DFT results

HISS gives a vacancy of O in rutile SnO2 [P42/mnm] (net spin 0 μB at charge +2 and 1 μB at charge +1) (remark: this method missed its lab check) a (2+/+) CTL above the VBM of 3.23 eV and a (2+/+) CTL below the CBM of 0.82 eV.
DFT (r2SCAN) predicts that cleavage fracture on (110) planes in ZrN [Fm-3m, #225] (remark: this method missed its lab check; r2SCAN probably overstates the clean faces' magnetism; leaves out plastic flow and lattice trapping) has a minimum Griffith mode-I fracture toughness over crack-front directions of 1.33 MPa m^0.5 and a Griffith K_Ic for the toughest crack-front direction of 1.40 MPa m^0.5.
LAK on r2SCAN geometries predicts that an O atom (bonded to 1 In and 2 Ga; 3.04 Å from the defect) at an O vacancy holding two H (charge +2; as one H on metal and a hydroxyl; the missing O was bonded to 2 Ga and 1 Zn; nearest metals Ga at 1.6 Å, Zn at 2.7 Å, Ga at 2.8 Å, Ga at 2.8 Å and Ga at 3.1 Å) in a-InGaZnO (In:Ga:Zn = 1:2:1) (remark: such values missed their lab check; a learned potential made the glass) has an oxygen-17 quadrupolar coupling C_Q of -3.05 MHz.
LAK on r2SCAN geometries predicts that an O atom (bonded to 2 Ga and 1 Zn; 2.93 Å from the defect) at an O vacancy with one H 2.3 Å away (charge -1; as H on metal; the missing O was bonded to 1 In, 1 Ga and 1 Zn; the metals nearest to the vacant site are Ga at 1.6 Å, In at 1.8 Å, Zn at 2.6 Å, Zn at 2.9 Å and Ga at 3.4 Å) in a-InGaZnO (In:Ga:Zn = 2:1:1) (remark: such values missed their lab check; a learned potential made the glass; metals trap two of the electrons, and in HSE06 such forms are almost never as stable as charge +1) has an oxygen-17 quadrupolar coupling C_Q of 4.53 MHz.
DFT (r2SCAN) gives an O atom (bonded to 1 In and 3 Zn; 3.67 Å from the defect) (the lower in shift of 2 such) at interstitial H (charge +1; as a hydroxyl; nearest metals Zn at 2.2 Å, In at 2.5 Å, Zn at 2.5 Å, In at 2.5 Å and In at 2.6 Å) in a-InGaZnO (In:Ga:Zn = 5:1:6) (remark: not checked against measurements; a learned potential made the glass; without the cell's charged background, about 0.2 eV higher per unit of positive charge; with the core hole its sign may differ) a ΔEB(O 1s, initial state) with respect to the pristine-film O average of -0.02 eV and an O 1s binding energy shift without final-state effects, relative to the same atom in the absence of the defect of 0.13 eV.
r2SCAN-D4/SMD//B3LYP-D4 gives the aqueous cleavage of the Si-N bond of the silicon oxynitride cluster model Si(OSiH3)(NH2)2-NHSiH3 by F⁻ with NH4⁺ (3 additional explicit water molecules, 1 M preassociated etchant, associative pathway) (remark: this method missed its lab check) a ΔG(separated reactants → reactant complex) at 25 °C of 14.7 kJ/mol, a Gibbs free energy of the first transition state (Si-F bond formation) relative to the separated reactants at 25 °C of 40.2 kJ/mol, a Gibbs free energy of the first intermediate (adduct) relative to the separated reactants at 25 °C of 18.4 kJ/mol, a Gibbs energy ΔG of transition state 2 (transfer of hydrogen) relative to the infinitely separated reactants at 25 °C of 34.4 kJ/mol, a ΔG of the second intermediate vs. separated reactants (adduct, 25 °C) of 20.8 kJ/mol and a ΔG‡ for Si-N bond cleavage via TS3 measured from the separated reactants at 25 °C of 30.9 kJ/mol.
r2SCAN+rVV10 on rev-vdW-DF2 geometries predicts that an ordered monolayer of the alcohol C12H26O (R-OH → RO* + ½ H2, R = dodecyl) on bare Ir(111) (4.49 molecules per nm², 2 per cell) (remark: not checked against measurements) has a substrate work function before coating of 5.64 eV.
r2SCAN+rVV10 predicts that one triplet O2 molecule in Zr2Al2O7 glass (at one cell's bottleneck, in a ring of 4 Al, 3 Zr and 7 O atoms, centred 1.49 Å from the nearest atom of the undisturbed glass, closest contact O to Al 2.04 Å) (remark: a learned potential made the glass; bonds of the glass change; the search can miss sites where the gas takes an electron or reacts; for the intact gas, which may also react with the glass; the gas is partly an ion, which semilocal DFT favours; a lower path may be missing) has a length of the jump through the saddle point of 2.0 angstrom, a maximum displacement of any glass atom between the initial and final states of the hop of 1.4 angstrom, a single-hop migration barrier from the shallower site (coarser settings) of 1.23 eV and a single-hop migration barrier from the deeper site (coarser settings) of 1.34 eV.
r2SCAN with HSE06 band edges predicts that interstitial Ag in wurtzite BeO [P63mc] (in the growth that favours it most, with chemical potentials relative to the elements of 0 eV for Ag) (remark: a lower state may be missing; the guest may have taken a host atom's site; not checked against measurements) has a formation energy E_f of the defect with charge 0 for a Fermi level at the top of the valence band of 12.80 eV and a formation energy E_f of the defect with charge -1 for a Fermi level at the top of the valence band of 20.05 eV.
DFT (PBEsol) gives a random distribution of Ge on the W sublattice of W [Im-3m, #229] (defect-to-lattice-site ratio 12.0:100) a typical Ge–Ge NN distance of 3.05 angstrom, a typical interatomic distance from germanium to the closest tungsten atom of 2.68 angstrom and a typical W–W NN distance of 2.69 angstrom.
HISS predicts that the point defect Va_Ti in rutile TiO2 (spin-polarized, total moment 1 μB at charge state -3 and 0 μB at charge state -4) (remark: one charge is never the lowest (negative U); depends on the cell's size; such values missed their lab check) has a vertical photoluminescence energy for electron capture at charge -3 of 1.44 eV.
HSE06 ΔSCF on r2SCAN+rVV10 geometries gives a Si atom (in a molecule with no bond to the surface; bonded to 2 C and 2 Cl) of intact adsorbed SiMe2Cl2 on am-SiO2 with a surface OH concentration of 4.1 per nm² (surface coverage 0.69 nm⁻²) (remark: not checked against measurements; one small patch, and a learned potential made the glass; the surface is metastable, as it has a lower form) a core-level Si 2p3/2 binding-energy shift (relative to Si bonded to 2 C and 2 Cl in gaseous SiMe2Cl2) of -0.34 eV.
DD-RSH-CAM predicts that vanadium at the hafnium position in t-HfO2 (remark: not converged with the cell's size; less sure for a partly filled d or f shell; this method missed its lab check) has a (2-/3-) CTL above the VBM of 6.33 eV and a (2-/3-) CTL below the CBM of 1.01 eV.
DFT (r2SCAN) predicts that a pair of substitutional Cu and P atoms on the Mo sublattice of Mo [Im-3m, #229] (separated by 4.45 Å, their lattice sites by 4.46 Å, 2 host atoms adjacent to both, 108-site supercell) has a minimum P-Mo distance of 2.72 angstrom and an off-centre shift of phosphorus relative to its lattice site of 0.00 angstrom.
r2SCAN on r2SCAN+rVV10 geometries gives a surface As atom (bonded to 3 Ga, and to C of the adsorbate; 0.4 Å below the adsorbate-free surface's top heavy atom) beside intact adsorbed hexafluoroacetylacetone (enol) on bare GaAs (110) substrate (surface coverage 0.74 nm⁻²) a ground-state partial charge on As from Bader analysis of -0.30 e and a Bader charge of As with the core hole (hole charge included) of -0.42 e.
RPBE//rev-vdW-DF2 gives CO adsorbed on Si-terminated ZrSi2(021) (c < a < b) (remark: the same calculation in rev-vdW-DF2 missed its lab check on binding energies) a ΔG_ads (harmonic approximation, 200 °C, 10 Pa) of 0.44 eV, a ΔG_ads (harmonic approximation, 300 °C, 10 Pa) of 0.67 eV and a ΔG_ads (harmonic approximation, 400 °C, 10 Pa) of 0.89 eV.